compound & symmetry & case & method & remark & result \\
\hline
the aqueous oxidation of the Si-Si bond of Si(SiH3)F2-SiH3 (a cluster model of silicon) by HO2⁻ & - & 6 further explicit waters, etchant at 1 mol/L, multistep oxidation & ωB97M-V/SMD//B3LYP-D4 & this method missed its lab check; no saddle was found, so a constrained structure stands in for it & electronic energy of the first transition state relative to the separated reactants (Si-O forms) -28.9 kJ/mol \\
alpha-alumina & - & Rh at the Al position, charge +2, spin 1, about C1 symmetry, nucleus: O with 3 Al at 1.90 to 2.08 Å and 1 Rh at 1.95 Å, 1.95 Å from the atom with the most spin & HSE06 & - & principal ¹⁷O hyperfine value (smallest in size) 1.48 MHz; principal ¹⁷O hyperfine value (middle in size) 3.09 MHz; principal ¹⁷O hyperfine value (largest in size) -14.8 MHz; core-polarization part of the isotropic ¹⁷O hyperfine coupling 3.31 MHz \\
Hf₀.₅Zr₀.₅O₂ in the tetragonal P42/nmc structure with Cr replacing 12.5% of the cations, charge-balanced by vacancies on 3.12% of the O sites & - & stress-free, one quasi-random Hf14Zr14Cr4O62 cell & HSE06 on r2SCAN+rVV10 geometries & not checked against measurements; the tetragonal cell is distorted, and is tetragonal only on average & highest filled level relative to the polar Pca21 phase's (aligned at the anions) 0.17 eV; lowest empty level relative to the polar Pca21 phase's (aligned at the anions) 0.25 eV \\
a 2-atom Fe cluster on monolayer h-BN & - & unreacted with the surface & rev-vdW-DF2 & the same calculation in r2SCAN+rVV10 missed its lab check & energy of the heaped or upright form less the flat-lying form -0.05 eV \\
ordered Hf₀.₅Zr₀.₅O₂ & #7 & Al at the Zr position complexed with H in an interstitial position, polar orthorhombic phase, Hf and Zr in alternate (001) planes, charge -1, spin 1/2, about C1 symmetry, nucleus: Zr with 7 O at 2.09 to 2.48 Å, with the most spin & PBEsol on HSE06 geometries & not checked against measurements; this charge is never the stable one & quadrupole coupling eQVzz/h of ⁹¹Zr 19.3 MHz \\
MgO & Fm-3m & Os on Mg's site, net spin 2 μB at charge +2 and 1 μB at charge +1 & r2SCAN & this method missed its lab check & transition level above valence band (+2/+1) 1.82 eV; transition level below conduction band (+2/+1) 3.88 eV \\
Sn_Ga near the a-SiO₂/a-InGaZnO₄ interface (model 2) & - & 2.5 Å into the amorphous InGaZnO4 from interface 1, at a site bonded to 4 O & TASK & one site in one model; shallow levels aren't counted; includes a wider rearrangement of the stack & stable charge across the gap of amorphous InGaZnO4 1 e \\
a-GaZnO (Ga:Zn = 1:5) & - & O atom (bonded to 4 Zn; 3.05 Å from the defect) at an O vacancy with one H 2.5 Å away (charge -1; as H on metal; the missing O was bonded to 1 Ga and 3 Zn; the metals nearest to the vacant site are Ga at 1.6 Å, Zn at 1.6 Å, Zn at 1.7 Å, Zn at 2.5 Å and Ga at 3.2 Å) & r2SCAN & such values missed their lab check; a learned potential made the glass; metals trap two of the electrons, and in HSE06 such forms are almost never as stable as charge +1 & quadrupole coupling C_Q of ¹⁷O -1.38 MHz; field-gradient asymmetry η 0.88 \\
amorphous In-Zn oxide (In:Zn = 1:3) & - & O atom (neighbours Zn at 1.92 Å (which has 4 O), Zn at 1.93 Å (4 O), In at 2.06 Å (5 O), Zn at 2.32 Å (4 O); 3.52 Å from the defect) at an O vacancy (charge +2; the missing O was bonded to 2 In and 1 Zn; nearest metals In at 2.4 Å, In at 2.4 Å, Zn at 2.7 Å, Zn at 3.0 Å and Zn at 3.4 Å), 1 eV broadening, energy scale calibrated to ZnO's measured peak & r2SCAN with half a core hole & such values missed their lab check; a learned potential made the glass & onset of the O K-edge absorption (where the cross-section reaches 0.25 Mb) 531.52 eV; centroid of the O K-edge absorption (over 528 to 548 eV) 538.74 eV; peak energy of the O K-edge absorption (1st of 3 peaks) 534.4 eV; peak energy of the O K-edge absorption (2nd of 3 peaks) 537.0 eV; peak energy of the O K-edge absorption (3rd of 3 peaks) 540.3 eV \\
the reactant complex of the gas-phase protolysis ScBr3 + CH3C(O)OH → Sc(CH3C(O)O)Br2 + HBr & - & singlet & ωB97X-D3(BJ) & - & H-Br distance (bond that the reaction forms) 2.24 Å; H-Br Mayer bond order (bond that the reaction forms) 0.16 \\
Si(100)-(2×1), with one H on each dimer atom & - & C atom (in C5H12CuNO; bonded to 3 H and N; one of 2 alike) of the adsorbed product of the step Si-H* + Cu(dmap)2 → Si-Cu(dmap)* + Hdmap (dmap = 1-dimethylamino-2-propoxo), coverage 0.85 per nm² & HSE06 ΔSCF on r2SCAN+rVV10 geometries & not checked against measurements; the product may have lower forms & core-level C 1s binding-energy shift (relative to C bonded to 4 H in gaseous CH4) -0.22 eV \\
amorphous In-Ga oxide (In:Ga = 1:5) & - & O atom (neighbours Ga at 1.86 Å (which has 4 O), Ga at 1.99 Å (4 O), In at 2.09 Å (6 O)), defect-free, quenched sample 3, 1 eV broadening, energy scale calibrated to ZnO's measured peak & LAK with a full core hole on r2SCAN geometries & such values missed their lab check; a learned potential made the glass & onset of the O K-edge absorption (where the cross-section reaches 0.25 Mb) 531.96 eV; centroid of the O K-edge absorption (over 528 to 548 eV) 538.47 eV; peak energy of the O K-edge absorption (1st of 3 peaks) 533.8 eV; peak energy of the O K-edge absorption (2nd of 3 peaks) 538.9 eV; peak energy of the O K-edge absorption (3rd of 3 peaks) 541.3 eV \\
cluster of 2 Mg atoms on the bare InP(110) surface & - & lowest form found, unreacted with the surface & PBEsol & the same calculation in r2SCAN+rVV10 missed its lab check; the flat form isn't level & energy per atom relative to the bulk metal 0.26 eV; binding energy per atom against free atoms (positive if bound) 1.45 eV \\
OH–H bond-breaking step H₂O* → OH* + H* on Al-terminated D023-ZrAl₃(110) & - & - & RPBE//rev-vdW-DF2 & not checked against measurements & reaction energy (each species adsorbed separately) -1.21 eV \\
N₂O* → NO* + N* reaction on toluene-precovered (1.1 toluene/nm²) Mo(110) & - & 1.75 nm² cell & RPBE//rev-vdW-DF2 & the clean surface's cell may differ in width; the clean surface's value is doubtful & energy of the transition state less that on the clean surface, both relative to the gas -0.09 eV \\
amorphous 5:1:6 indium-gallium-zinc oxide & - & O atom (bonded to 1 In and 3 Zn; 2.96 Å from the defect) at an O vacancy (charge 0; the missing O was bonded to 2 In and 2 Zn; nearest metals In at 1.6 Å, In at 1.9 Å, Zn at 2.3 Å, Zn at 2.7 Å and Zn at 2.9 Å) & HSE06 on r2SCAN geometries & such values missed their lab check; a learned potential made the glass & quadrupole coupling C_Q of ¹⁷O -1.77 MHz \\
gaseous Sn(OH)2 & - & name: dihydroxotin & binary-encounter-Bethe (BEB) theory on G0W0 levels//ωB97X-D3(BJ) & not checked against measurements & electron-impact ionization rate coefficient (Maxwellian electrons, kT = 2 eV) 2.2e-16 m³/s; electron-impact ionization rate coefficient (Maxwellian electrons, kT = 3 eV) 1.8e-15 m³/s; electron-impact ionization rate coefficient (Maxwellian electrons, kT = 5 eV) 1.2e-14 m³/s; electron-impact ionization rate coefficient (Maxwellian electrons, kT = 10 eV) 5.8e-14 m³/s \\
amorphous In-Ga-Zn oxide (In:Ga:Zn = 1:4:1) & - & O atom (bonded to 1 In, 1 Ga and 2 Zn; 3.49 Å from the defect) at an O vacancy (charge 0; the missing O was bonded to 2 Ga; nearest metals Ga at 1.7 Å, Ga at 1.7 Å, Zn at 2.7 Å, Ga at 2.9 Å and Zn at 3.1 Å) & r2SCAN & not checked against measurements; a learned potential made the glass; with the core hole its sign may differ & initial-state O 1s binding-energy shift (relative to its element's mean in the defect-free film) -0.34 eV; initial-state O 1s binding-energy shift (relative to the same atom without the defect) 0.14 eV \\
reactant complex of the gas-phase reaction Ti(N(CH3)2)4 + SiH3NHSiH3 → Ti(N(SiH3)2)(N(CH3)2)3 + HN(CH3)2 & - & singlet; second reactant: a molecular model of an imide bridge; surface modeled: silicon nitride & PBE0-D3(BJ)//ωB97X-D3(BJ) & not checked against measurements & enthalpy at 298 K relative to the separated reactants -33.0 kJ/mol \\
P42/nmc-phase ZrO₂ with 3.12% La and 3.12% Sc cation substitution, compensated by vacancies on 1.56% of the O sites & - & stress-free, one quasi-random Zr30LaScO63 cell & r2SCAN+rVV10 & - & volume per cation site 33.84 Å³ \\
bare Pd(111) substrate & - & ordered monolayer of the carboxylic acid C7H6O2 (R-COOH → RCOO* + ½ H2, R = phenyl), 4.36 molecules per nm², 2 per cell & optB88-vdW on rev-vdW-DF2 geometries & not checked against measurements; r2SCAN+rVV10's magnetism here may be an artefact & reaction energy per molecule (from the uncoated surface and the gas, negative if favourable) -0.82 eV \\
ferroelectric orthorhombic hafnium oxide & - & Al at the Hf position complexed with Si at the Hf position, charge 0, spin 1/2, about C1 symmetry, nucleus: O with 1 Al at 1.95 Å and 2 Hf at 2.25 to 2.41 Å, with the most spin & PBEsol on HSE06 geometries & a lower, rearranged state exists; the electron may be partly the host's own & isotropic ¹⁷O hyperfine coupling a -27.3 MHz; axial ¹⁷O hyperfine coupling b (A∥ = a + 2b) -90.0 MHz; quadrupole coupling eQVzz/h of ¹⁷O -8.18 MHz; net spin on the atom (in its Voronoi cell) 0.588 electrons \\
NiSi thermal ALD (Ni(CO)₄ pulse, then SiH₃Cl pulse) on the Ni/Si-terminated (010) face of NiSi, axes b < a < c & - & doses: 10 Pa for 2 s then 100 Pa for 10 s, with 5 s purges & a mean-field microkinetic model on optB88-vdW//rev-vdW-DF2 (worse than guessing on published processes) & this model missed its lab check; growth from the precursor alone may be false; the model has no sink for the precursor's carbon, so any that stays limits growth; saturation is unsure, as dense layers rebuild the surface; unlimited, CVD-like growth from an endless supply of gas, off the film's composition, with solid C favoured; not yet steady & net Ni growth per cycle (200 °C) 91 atoms/nm²; net Si growth per cycle (200 °C) 180 atoms/nm² \\
Bi5 cluster on Rh(111) & - & lowest form found, unreacted with the surface & r2SCAN+rVV10 & this method missed its lab check; a larger cell may hold a lower, longer shape; the program warned about an electronic state; the slab's magnetism may be an artefact & binding energy per atom against isolated adatoms (positive if bound) -0.05 eV; energy to detach one atom as an isolated adatom -0.18 eV; binding energy per atom against free atoms (positive if bound) 4.29 eV \\
amorphous SiO2 with 4.1 OH per nm² & - & band of the Si-O stretch of OH bonded to Si (the lower in wavenumber of 2 such; one mode per cell) at the reacting site before the step O-H* + O-Hf(NEtMe)3* → (O)2Hf(NEtMe)2* + HNEtMe (earlier: Hf(NEtMe)4 binds at O-H and loses NEtMe as HNEtMe), 1.5 nm² cell & rev-vdW-DF2 & one small patch, and a learned potential made the glass & mean length of the stretching bonds 1.643 Å \\
SiH3(NMe2) adsorbed on amorphous Si3N4 with 4.3 F and 4.3 NH per nm² & - & coverage 0.86 per nm², intact & r2SCAN+rVV10 & one small patch, and a learned potential made the glass; the surface is metastable, as it has a lower form & shortest hydrogen bond (N-H···N, from the surface's H to the acceptor) 2.00 Å; largest change in C-N bond length on adsorption 0.015 Å; largest change in Si-N bond length on adsorption 0.013 Å \\
the reaction Ir(hfac)(CO)2* → Ir(CF3C(O)CC(CF3)O)(CO)2* + H* on Ir(211) precovered with 2.2 B per nm² & - & 1.82 nm² cell, hfac: hexafluoroacetylacetonate & rev-vdW-DF2 & this method missed its lab check on clean surfaces' barriers; it binds differently on the clean surface & energy of the transition state less that on the clean surface, both relative to the gas 0.41 eV \\
AlH adsorbed on Al-terminated Ni2Al3(10-11) & - & - & rev-vdW-DF2 & - & net Bader charge on the adsorbate 0.25 e; work function change on adsorption (one adsorbate per 1.21 nm²) 0.42 eV; highest harmonic wavenumber of the adsorbate 1834 cm-1 \\
TiN (titanium nitride) & #225 & freestanding 1.06-nm-thick (100)-oriented thin film, 5 atomic layers, with 5.6 F atoms/nm² adsorbed in an ordered layer on the top face & r2SCAN & not checked against measurements & adsorption energy per F atom (against ½ F2, negative if bound, without zero-point energy) -4.41 eV \\
Ca and Zr co-doped wurtzite GaN (8.33% and 8.33% of cation sites, respectively) & - & (0001) film at -2% biaxial strain, one quasi-random Ga40Ca4Zr4N48 cell, uniform polarization reversal through the layered hexagonal structure & r2SCAN & not checked against measurements & switching barrier 514.8 meV per formula unit; energy of the reversed state relative to the start, with the dopants left in place 14.4 meV per formula unit; spontaneous polarization (half the charge switched along c) 131.4 μC/cm² \\
a Si dangling bond (backed by three N) with As in place of the Si near the interface of SiO2 on Si3N4 & - & 6.8 Å into the amorphous Si3N4 from interface 1 & HSE06 & one site in one model & net spin moment (charge state -1) 1 μB; length of the As atom's shortest bond, to N (charge state -1) 1.905 Å; intrinsic atomic orbital (IAO) charge of the As atom (charge state -1) 0.66 e; largest Hirshfeld spin of one atom, on As (charge state -1) 0.55 μB \\
zinc-blende Ge₀.₅Si₀.₅ & - & Pb at the Si position, ordered model, neutral & r2SCAN + T-matrix & not checked against measurements; the real, disordered material conducts heat much less well & lowest resonant phonon-scattering frequency (sharp or broad, from the scattering phase shifts) 1.7 THz \\